Computed values

formula, case, theory, remark, "In 1s binding energy shift without final-state effects, relative to the In average in the defect-free film [eV]", initial-state In 1s core-level shift (CLS) from the same atom's binding energy in the pristine structure [eV]
a-InGaZnO4 model prepared by cooling at 270 K/ps, "In atom (bonded to 5 O and 1 H; to 5 O without the defect; 1.91 Å from the defect) at an O vacancy holding one H (charge -1; as H on metal; the missing O was bonded to 2 In and 2 Zn; nearest metals Zn at 1.9 Å, In at 2.0 Å, In at 2.5 Å, Zn at 2.8 Å and In at 3.5 Å)", r2SCAN, "not checked against measurements; a learned potential made the glass; metals trap two of the electrons, and in HSE06 such forms are almost never as stable as charge +1; includes a lasting rearrangement of the glass; without the cell's charged background, about 0.2 eV higher per unit of positive charge; with the core hole its sign may differ", 0.41, 0.38